Calculated properties

According to r²SCAN+rVV10, the reaction InCp → C5H4In* + H* (by C-H scission; InCp = (cyclopentadienyl)indium) at a full inhibitor layer of aniline (bound by aniline → C6H6N* + ½ H2; 2.6 per nm²) on bare Mo(110) (1.54 nm² cell) (remark: not checked against measurements; an unconfirmed saddle; the inhibitors move aside, over an unknown barrier) has a TS energy relative to separated reactants of 1.64 eV, a surface reaction barrier starting from the adsorbed state of 2.20 eV and an inhibitor-induced shift in transition-state energy (inhibited minus uninhibited surface, each at its best site) of 4.02 eV.
At the optB88-vdW//r²SCAN+rVV10 level, the reaction O-H* + LaCp3 → O-La(C5H5)2* + CpH (LaCp3 = tris(cyclopentadienyl)lanthanum) at a full inhibitor layer of butanethiol (bound by BuSH + OH* → C4H9S* + H2O; 3.3 per nm²), less one molecule per cell, on a-HfO2 with a surface OH coverage of 6.7 per nm² (lateral cell area: 1.19 nm²) (remark: not checked against measurements; one patch of a glass that a learned potential made) shows a TS energy relative to separated reactants of -0.99 eV, a surface reaction barrier starting from the adsorbed state of 0.70 eV, an inhibitor-induced shift in transition-state energy (inhibited minus uninhibited surface, each at its best site) of 0.32 eV, a ΔE_rxn (separated reactants → adsorbed products) of -1.37 eV and an overall reaction energy, separated reactants to separated products of -0.52 eV.
According to optB88-vdW//r²SCAN+rVV10, the reaction HfCp2Me2 → HfC11H13* + CH3* (HfCp2Me2 = bis(cyclopentadienyl)dimethylhafnium) at a full inhibitor layer of pyridine (bound by pyridine → C5H4N* + ½ H2; 4.7 per nm²) on bare Cu(111) (1.48 nm² cell) (remark: not checked against measurements; a structure isn't fully relaxed; a surface atom is drawn up, over an unknown barrier; from a constrained structure, not a true saddle; the inhibitors move aside, over an unknown barrier) has a TS energy relative to separated reactants of 4.04 eV, a surface reaction barrier starting from the adsorbed state of 4.81 eV and an inhibitor-induced shift in transition-state energy (inhibited minus uninhibited surface, each at its best site) of 4.08 eV.
According to r²SCAN+rVV10, the reaction [C8H17S]* + MoCl5 → Cl* + [C8H17S]MoCl4 at a full inhibitor layer of 1-octanethiol (bound by OctSH → C8H17S* + ½ H2; 6.1 per nm²) on clean (110) surface of tungsten (lateral cell area: 1.48 nm²) (remark: not checked against measurements; a higher saddle may lie on the way; the top may be a constrained point on the way into the layer) has a TS energy relative to separated reactants of 1.47 eV.
According to rev-vdW-DF2//r²SCAN+rVV10, the reaction HfCl4 → HfCl3* + Cl* at a full inhibitor layer of acetic acid (bound by AcOH → C2H3O2* + ½ H2; 5.2 per nm²) on bare cubic TaN(100), distorted (lateral cell area: 1.54 nm²) (remark: not checked against measurements; the ideal slab's distortion is peculiar to this cell) has a TS energy relative to separated reactants of 1.74 eV and a ΔE_rxn (separated reactants → adsorbed products) of 1.65 eV.
According to HSE06-D3(BJ)//r²SCAN+rVV10, the reaction Si-H* + Ru(tmm)(CO)3 → Si-Ru(CO)3(tmm·H)* (Ru(tmm)(CO)3 = tricarbonyl(trimethylenemethane)ruthenium) at a full inhibitor layer of (dimethylamino)trimethylsilane (bound by SiMe3(NMe2) + H* → SiC3H9* + C2H7N; 3.4 per nm²) on Si(100)-(2×1), with one OH and one H on each dimer, and every OH on the same side of the row (1.18 nm² cell) (remark: not checked against measurements; a surface atom is drawn up, over an unknown barrier; an electron may have moved between the precursor and the surface; from a constrained structure, not a true saddle; its electronic state is in doubt; other bonds change too) has a TS energy relative to separated reactants of 6.23 eV, a surface reaction barrier starting from the adsorbed state of 6.65 eV and an inhibitor-induced shift in transition-state energy (inhibited minus uninhibited surface, each at its best site) of 5.16 eV.
According to HSE06-D3(BJ)//r²SCAN+rVV10 with a CCSD(T) cluster correction, the reaction MoCl5 → MoCl4(Cl)* + Cl* (in which the surface's Si-Cl bond parts, with what it took from the surface in brackets) on (101)-oriented α-cristobalite SiO2 capped with 4.9 Cl atoms per nm² of surface (lateral cell area: 1.63 nm²) (remark: r2SCAN+rVV10 missed its lab check on barriers) has a TS energy relative to separated reactants of 1.03 eV.
At the optB88-vdW//r²SCAN+rVV10 level, the reaction Ru(EtCp)2 → C14H17Ru* + H* (by C-H scission; Ru(EtCp)2 = bis(ethylcyclopentadienyl)ruthenium) at a full inhibitor layer of 1-hexene (bound by BuCHCH2 → C6H11* + ½ H2; 4.4 per nm²) on clean (0001) surface of ruthenium (lateral cell area: 1.57 nm²) (remark: not checked against measurements) shows a TS energy relative to separated reactants of 1.36 eV, a surface reaction barrier starting from the adsorbed state of 2.41 eV, an inhibitor-induced shift in transition-state energy (inhibited minus uninhibited surface, each at its best site) of 3.04 eV and a ΔE_rxn (separated reactants → adsorbed products) of 0.77 eV.
At the HSE06-D3(BJ)//r²SCAN+rVV10 level, the reaction [C6H5O]* + MoCl5 → Cl* + [C6H5O]MoCl4 at a full inhibitor layer of phenol (bound by phenol → C6H5O* + H*; 1.7 per nm²) on amorphous Si3N4 surface with 4.3 NH2 nm⁻² and 4.3 NH nm⁻² (lateral cell area: 1.16 nm²) (remark: not checked against measurements; from a constrained structure, not a true saddle; its edge-sharing tetrahedra may be unusually reactive; its electronic state is in doubt; one patch of a glass that a learned potential made; the slab has a lower form) shows a TS energy relative to separated reactants of 0.44 eV and a surface reaction barrier starting from the adsorbed state of 2.18 eV.
According to r²SCAN+rVV10, the reaction [C6H6N]* + GaMe3 → Me* + [C6H6N]GaMe2 (GaMe3 = trimethylgallium) at a full inhibitor layer of aniline (bound by aniline → C6H6N* + ½ H2; 4.5 per nm²) on bare TiN(100) (1.78 nm² cell) (remark: not checked against measurements; a higher saddle may lie on the way; from a constrained structure, not a true saddle) has a TS energy relative to separated reactants of 1.94 eV and a surface reaction barrier starting from the adsorbed state of 2.44 eV.
At the optB88-vdW//r²SCAN+rVV10 level, the reaction Hf(NMe2)4 → C8H23HfN4* + H* (by C-H scission; Hf(NMe2)4 = tetrakis(dimethylamido)hafnium) at a full inhibitor layer of aniline (bound by aniline → aniline*; 1.3 per nm²), less one molecule per cell, on clean (111) surface of iridium (lateral cell area: 1.59 nm²) (remark: not checked against measurements) shows a TS energy relative to separated reactants of -1.86 eV, a surface reaction barrier starting from the adsorbed state of 0.64 eV, an inhibitor-induced shift in transition-state energy (inhibited minus uninhibited surface, each at its best site) of 0.63 eV and a ΔE_rxn (separated reactants → adsorbed products) of -2.74 eV.
According to optB88-vdW//r²SCAN+rVV10, the reaction [C6H6N]* + Ru(EtCp)2 → EtCp* + [C6H6N]Ru(EtCp) (Ru(EtCp)2 = bis(ethylcyclopentadienyl)ruthenium) at a full inhibitor layer of aniline (bound by aniline + OH* → C6H6N* + H2O; 3.3 per nm²) on hydroxylated hexagonal La2O3(0001), with 10.0 OH per nm² (1.20 nm² cell) (remark: not checked against measurements; from a constrained structure, not a true saddle; the slab has a lower form; the surface has many forms, and lower ones may exist) has a TS energy relative to separated reactants of 4.53 eV and a surface reaction barrier starting from the adsorbed state of 5.52 eV.
At the rev-vdW-DF2//r²SCAN+rVV10 level, the reaction Si-H* + Hf(NEtMe)4 → Si-Hf(NEtMe)3* + HNEtMe (Hf(NEtMe)4 = tetrakis(ethylmethylamido)hafnium) on Si0.5Ge0.5(100)-2×1 surface with one hydrogen atom bonded to each end of every dimer (lateral cell area: 1.22 nm²) (remark: r2SCAN+rVV10 missed its lab check on barriers; one random arrangement of the alloy) shows a TS energy relative to separated reactants of -0.24 eV.
According to optB88-vdW//r²SCAN+rVV10, the reaction Hf(NMe2)4 → Hf(NMe2)3* + NMe2* (Hf(NMe2)4 = tetrakis(dimethylamido)hafnium) at a full inhibitor layer of (dimethylamino)trimethylsilane (bound by SiMe3(NMe2) → SiC5H14N* + H*; 2.7 per nm²) on clean CoSi2(111) terminated by a Si-Co-Si trilayer (lateral cell area: 1.10 nm²) (remark: not checked against measurements; a surface atom is drawn up, over an unknown barrier; from a constrained structure, not a true saddle) has a TS energy relative to separated reactants of 3.27 eV, a surface reaction barrier starting from the adsorbed state of 4.26 eV and an inhibitor-induced shift in transition-state energy (inhibited minus uninhibited surface, each at its best site) of 5.79 eV.
According to rev-vdW-DF2//r²SCAN+rVV10, the reaction Ru(acac)2(CO)2 → Ru(acac)(CO)2* + acac* (Ru(acac)2(CO)2 = bis(acetylacetonato)dicarbonylruthenium) on hydroxylated monoclinic ZrO2 (-111) surface with a bridging OH density of 4.5 nm⁻² (lateral cell area: 1.33 nm²) (remark: r2SCAN+rVV10 missed its lab check on barriers; a higher saddle may lie on the way) has a TS energy relative to separated reactants of -0.29 eV.